Within MACE-MPA-0 (machine-learned potential), Zr2NbCN2 (space group Cm) (Cm order with 67% unlike pairs) is found to have an arithmetic mean of the Voigt and Reuss shear moduli of 90.05 GPa, a Young's modulus (Voigt–Reuss–Hill average) of 239.4 GPa, an ω_max(Γ) of the simulation cell of 602.3 cm^-1 and a total energy with respect to the Pm-ordered phase of 6.706 meV per atom.
Au2AlBC2 (space group P-6m2) was studied in rev-vdW-DF2 (remark: doubtful: it includes the strain energy of another functional's geometry), where its formation energy from the elements equals 0.84 eV/atom.
ordered MoSSe0.5Te0.5 (space group P3m1) (+1% biaxial (0001) strain at constant perpendicular cell length) was studied in PBE0, where its calculated minimum vertical band gap equals 2.155 eV.
Within DFT (PBEsol), Y2Sc2InN5 (space group R3m) is found to have a formation energy from the elements of -1.52 eV/atom.